DFT results

HSE06+D3(BJ) predicts that XeC2O4F2 (space group C2/m, monoclinic) has a calculated electronic band gap of 4.86 eV.